DFT results

Calculations on Zr₄AuSnC₂ in P6̄m2, #187 with MS-PBEl yield a density of states within about 0.4 eV of the Fermi level of 0.511 states/eV per atom. With PET-MAD-S 1.6 (machine-learned potential), we obtain for W₂Sb₃ in C2/m, #12 a formation energy of 0.3 eV per atom. With vdW-DF3-opt1, we obtain for Al substituting for Si in Pt3Si in C2/m (1 in 8) (remark: doubtful: it includes the strain energy of another functional's geometry) a substitution energy of -0.7 eV. With TPSS, we obtain for IrPTe in Pmn2₁, #31 an electron effective mass of 0.48 electron masses.